Computed values

At the harmonic transition-state theory on RPBE//rev-vdW-DF2 level, the reaction Mo(PhEt)2* → Mo(PhEt)* + PhEt* on Mo(321) precovered with 5.4 CO per nm² (1.67 nm² cell, PhEt: ethylbenzene) (remark: an adsorbate's ring lies on the surface, and has nearly left its metal; may be too fast, as any rise to the separated fragments isn't counted) shows a log10 k<sub>f</sub>(200 °C) in s⁻¹ of 7.4, a log10 k<sub>f</sub>(300 °C) in s⁻¹ of 8.4 and a log10 k<sub>f</sub>(400 °C) in s⁻¹ of 9.0.